First-principles data

According to r2SCAN+SOC, cobalt palladium copper nitride (CoPdCu2N) (space group P4/mmm, #123) (biaxially strained by -4.5% in the (001) plane) has a net magnetization of 0.36 Bohr magnetons per atom. According to r2SCAN+D3(BJ), BrHILu (space group P63mc, #186) has an electron effective mass of 0.72 mₑ. According to DFT-PBEsol, AcBLi2S4 (space group I-42m, #121) has a ΔEf of -1.39 eV per atom. According to PET-MAD-S 1.6 (machine-learned potential), barium lutetium fluoride (BaLuF5) (space group P4/mmm, #123) has a lowest Γ-point phonon frequency excluding acoustic modes (imaginary reported as negative) of 82.66 cm-1. At the LDA (VWN)+SOC level, TiPt6Pd (space group P4/mmm) (-1% biaxial strain in the (001) plane) shows a DOS within ~0.2 eV of EF of 0.957 states/eV per atom. According to TM, the Ta-Ru-Pt-Pd compound TaRuPtPd (space group Pmmm, #47) has a DOS within ~0.2 eV of EF of 0.648 states/eV per atom and a Fermi velocity averaged over the Fermi surface of 3.450 10⁵ m/s. At the AM05 level, Al3AsGaN3 (space group Pm, #6) shows a cell volume per atom of 13.2 Å^3/atom. According to DFT-HSE06, barium indate (space group P4/mmm, #123) has a length of lattice vector a of 4.198 Å, a cell length c of 8.378 Å, a ρ of 6.571 g/cm³ and an average nearest-neighbor distance ⟨dNN⟩ of 2.267 Å. At the DFT-HSE06 level, the Nb-Ru-Cu compound Nb2RuCu (space group Cmmm, #65) shows a calculated bandgap energy of 0.00 eV. At the r2SCAN+D3(BJ) level, Sb6S3Se2Te4 (space group Cm) (remark: without LO-TO splitting) shows a top zone-centre optical mode of 247 cm-1. According to HISS, cadmium zinc tungsten oxide (CdZn3W4O16) (space group P2, #3) (biaxially strained by +2% in the (100) plane) has a calculated Eg (direct) of 5.304 eV. According to DFT-PBEsol, nickel silver nitride (Ni3AgN) (space group Pm-3m, #221) (biaxially strained by -1.5% in the (001) plane) has a lowest Γ-point phonon frequency excluding acoustic modes (imaginary reported as negative) of 145.9 cm-1. According to DFT-PBEsol, barium titanium tin sulfide (Ba2TiSnS6) (space group Fm-3m, #225) (remark: without LO-TO splitting) has a top zone-centre optical mode of 412 cm-1. According to DFT-HSE06, barium tantalum oxide (Ba3Ta2O8) (space group R-3m, #166) (remark: doubtful: it includes the strain energy of another functional's geometry) has a ΔEf of -3.06 eV per atom. At the DFT-PBEsol level, AsBaH (space group R3m, #160) shows a calculated bandgap energy of 0.47 eV. According to DFT-PBEsol, dititanium carbide (space group P42/mnm, #136) has a basal-plane resistivity due to electron-phonon scattering at 300 K of 28.55 micro-ohm cm, a c-axis electron-phonon resistivity at 300 K of 20.51 micro-ohm cm, a λe-ph of 0.350 and an electronic mean free path at T = 300 K of 4.888 nm.